Calculated properties

When the reaction O-H* + SiMe3(NEt2) → O-SiMe3* + HNEt2 (SiMe3(NEt2) = (diethylamino)trimethylsilane) on a-HfO2 (6.7 OH/nm²) (supercell area 1.19 nm², p_gas = 10 Pa) is calculated with transition-state theory on ωB97M-V//r²SCAN+rVV10 (remark: r2SCAN+rVV10 missed its lab check on sticking probabilities; one patch of a glass that a learned potential made; the saddle covers only part of the step), the common logarithm of the net per-site reaction rate in s⁻¹ at 150 °C, competition from other reactions ignored is -1.8, the common logarithm of the net per-site reaction rate in s⁻¹ at 250 °C, competition from other reactions ignored is -2.2, the common logarithm of the net per-site reaction rate in s⁻¹ at 350 °C, competition from other reactions ignored is -2.5 and the common logarithm of the net per-site reaction rate in s⁻¹ at 450 °C, competition from other reactions ignored is -2.7.